Computed values

[r²SCAN+D3(BJ)-ATM] Ag2CdO4 (space group I41/a) (remark: doubtful: it includes the strain energy of another functional's geometry): formation energy from the elements = -0.49 eV/atom
[MACE-MPA-0 (machine-learned potential)] Ag2Al (space group Cmc21): frequency of the lowest Γ-point optical mode (negative values denote imaginary frequencies) = 53.11 cm-1
[PET-OMat-S (machine-learned potential)] Cd3S2Se2Zn (space group Cm): highest phonon frequency at q = 0 for the cell used in the calculation = 264.6 cm-1, ΔE_mix vs. Cm Cd2SSe and Cm Zn2SSe = 14.79 meV per atom
[r2SCAN meta-GGA] AlAsGaSb (space group Pmm2), under 1.5 GPa pressure: longest As–X distance (X = first-shell neighbor) = 2.489 Å, volume strain ε_V = -2.236 %
[optB86b-vdW+SOC] AsMnRu2 (space group Fm-3m): net magnetization = 0.98 μB per atom
[HSE06 hybrid DFT] Ag8Al (space group I4/mmm): frequency of the lowest Γ-point optical mode (negative values denote imaginary frequencies) = 77.27 cm-1
[r2SCAN meta-GGA] NbNi5 (space group Cmmm): B_0 = 226 GPa
[optB88-vdW] Ga5Rh4Ru (space group P4/mmm): volume = 14.2 Å3/atom
[DFT-LDA] AlBiSe (space group P21/m), +2.4% [010] uniaxial strain, lateral dimensions fixed: strain energy E_s = 3.564 meV per atom, σ_uniaxial (tensile > 0) = 1.685 GPa
[GGA-PBEsol] PbSi5 (space group C2/m): volume = 22.7 Å3/atom
[SevenNet-l3i5 (machine-learned potential)] AsMgMn2N (space group Cmcm): B_0 = 107 GPa
[HSE06 hybrid DFT] Al5Ge3Sr2 (space group P-4m2) (remark: doubtful): density of states N(E) averaged over approximately E_F ± 0.2 eV = 0.328 states/eV per atom
[PET-OMAD-S (machine-learned potential)] Hf2Mo3Pt (space group R-3m): formation energy from the elements = -0.39 eV/atom
[GGA-PBEsol] Al2Ir2NiTa3Zn (space group Amm2) (remark: without LO-TO splitting): highest phonon wavenumber at q = 0 (without LO–TO splitting) = 338 cm-1
[r2SCAN meta-GGA] Cs2PdF3Cl (space group Amm2): computed band gap = 2.22 eV
[HSE06+BSE] ordered LiCl0.5Br0.5 (space group I-42d): binding energy of the first direct exciton = 0.870 eV, spectral position of the lowest-energy bright exciton = 5.641 eV, n_BSE(589 nm) = 1.778